Crystal  Space group  System  Functional  Volume [Å³ per atom]
orthorhombic TaVPt6  #65  -  HSE06 hybrid DFT  15
trigonal Mg5CdO6  #164  -  DFT (PBEsol)  10
Pb2MgSe2Te  Immm  -  r2SCAN meta-GGA  28
tetragonal In3Ga2P5  #119  -  DFT (PBEsol)  23
HfSeTe  P3m1  +3.6% uniaxial strain along [11-20]  r2SCAN+D3(BJ)  29
tetragonal HfNbRuZn  #139  -  r2SCAN meta-GGA  17
orthorhombic RbAsH2  #44  -  r2SCAN meta-GGA  25
hexagonal V4GaAlN2  #187  -  r2SCAN meta-GGA  11